[PBE] Ga3N2P in P3m1, under biaxial strain of -1% in the (0001) plane: volume = 14.6 Å³/atom